{"formula": "amorphous SiO2 with 4.1 OH per nm²", "case": "reaction O-H* + O-TiBr3* → (O)2TiBr2* + HBr (later ligand exchange; following O-H* + TiBr4 → O-TiBr3* + HBr; the grafted Ti is bonded to one O and one OH of the surface), 1.45 nm² cell", "xc": "ωB97M-V//r²SCAN+rVV10", "remark": "r2SCAN+rVV10 missed its lab check on barriers; one patch of a glass that a learned potential made", "energy barrier [eV]": 0.73, "ΔE‡_rev (adsorbed products) [eV]": 0.51}
{"formula": "(2×1) Ge(100) with one hydrogen atom chemisorbed on each atom of the surface dimers", "case": "etch step (*Ge)GeCl3 → *GeCl + GeCl2(g) (GeCl2 leaving; once the site has reacted with 2 HCl), simulation cell of 1.28 nm²", "xc": "HSE06-D3(BJ)//r²SCAN+rVV10", "remark": "r2SCAN+rVV10 missed its lab check on barriers", "activation energy Ea [eV]": 0.88, "overall reaction barrier, taken as the greatest climb from any state to a later one on the energy profile including desorption [eV]": 1.30}
{"formula": "fluorinated α-Al2O3(0001), with 15.3 F per nm²", "case": "ligand transfer F* + Al(CH3)3 → CH3* + AlF(CH3)2, which hands CH3 to a top Al atom (originally bonded to 3 O and 3 F; already with 2 CH3 in place of as many F), 1.37 nm² cell", "xc": "r²SCAN+rVV10", "remark": "this method missed its lab check on barriers; a lower path may exist; a surface atom is also pulled from its site; other bonds change too; the saddle may be that of another motion", "intrinsic barrier from the adsorbed state [eV]": 1.31, "transition-state energy relative to the separated reactants [eV]": 0.82, "barrier for the reverse step, starting from an intermediate [eV]": 0.76, "effective barrier including desorption, defined as the largest rise from any state to a later state [eV]": 2.19}
{"formula": "β-Si3N4(0001) (OH: 6.0 nm⁻², NH: 6.0 nm⁻²)", "case": "etch step (*N)2(*NH)Si(OH) + HF(g) + HF(g) → (*N)(*NH)SiF(OH) + *NH + HF(g) (HF breaking the Si-N back bond (to *N), with a second HF as the proton's relay), simulation cell of 1.50 nm²", "xc": "HSE06-D3(BJ)//r²SCAN+rVV10 with a ωB97M-V cluster correction", "remark": "r2SCAN+rVV10 missed its lab check on barriers; a higher saddle may lie on the way; the saddle may be that of another motion; the surface is metastable, as it has a lower form", "ΔE‡ relative to the adsorbed reactants [eV]": 1.30, "transition-state energy relative to the separated reactants [eV]": 0.23, "ΔE‡_rev (adsorbed products → TS) [eV]": 0.77}
{"formula": "(2×1) Si(100) with one hydrogen atom chemisorbed on each atom of the surface dimers", "case": "etch step (*Si)2(*SiH)Si• + HCl(g) → (*Si)2(*SiH)SiCl + H(g) (the dangling bond taking Cl from HCl), simulation cell of 1.18 nm²", "xc": "r²SCAN+rVV10", "remark": "this method missed its lab check on barriers; semilocal DFT tends to lower or remove radicals' barriers", "ΔE‡ relative to the adsorbed reactants [eV]": 0.75, "transition-state energy relative to the separated reactants [eV]": 0.52, "ΔE‡_rev (adsorbed products → TS) [eV]": 0.23, "overall reaction barrier, taken as the greatest climb from any state to a later one on the energy profile including desorption [eV]": 0.75}